DFT results

We ran ωB97M-V//r²SCAN+rVV10 on the reaction H2(g) + CH3* → H* + CH4(g) (exchange with a surface group; the molecule's H atom bonds to the surface group's C atom, and the rest of the molecule stays on the surface) at a surface Ga atom on otherwise clean mixed-dimer GaP(001)-(2×4) surface (neighbouring P site occupied by H, cell area 2.36 nm²) (remark: not checked against measurements) and found that its activation barrier (from the adsorbed state) is 1.84 eV, its transition-state energy (relative to the separated reactants) is 1.76 eV, its reverse barrier (from the adsorbed products) is 2.31 eV and its overall barrier (largest rise from any state to a later one, desorption included) is 1.84 eV.
We ran HSE06-D3(BJ)//r²SCAN+rVV10 on the reaction O-H* + Ru(tmm)(CO)3 → O-Ru(CO)3(tmm·H)* (Ru(tmm)(CO)3 = tricarbonyl(trimethylenemethane)ruthenium) on hydroxylated monoclinic ZrO2(-111), with 4.5 bridging OH per nm² (1.33 nm² cell) (remark: r2SCAN+rVV10 missed its lab check on barriers; a lower path may exist) and found that its activation barrier (from the adsorbed state) is 1.07 eV and its transition-state energy (relative to the separated reactants) is 0.19 eV.
We ran rev-vdW-DF2//r²SCAN+rVV10 on the etch step (*Ge)3GeH + HF(g) → (*Ge)3GeF + H2(g) (HF replacing H) on Ge(111), with one H on each top Ge atom (1.25 nm² cell) (remark: r2SCAN+rVV10 missed its lab check on barriers) and found that its activation barrier (from the adsorbed state) is 1.25 eV, its transition-state energy (relative to the separated reactants) is 1.10 eV and its reverse barrier (from the adsorbed products) is 1.57 eV.
When the reaction O-H* + CoCp2 → O-Co(C5H5)* + CpH (CoCp2 = bis(cyclopentadienyl)cobalt) on TiN(111), with a full layer of O in the places of the next N, and H on one O in three (0.93 nm² cell) is calculated with r²SCAN+rVV10 (remark: this method missed its lab check on barriers; from a constrained structure, not a true saddle), the activation barrier (from the adsorbed state) is 0.70 eV and the transition-state energy (relative to the separated reactants) is -0.23 eV.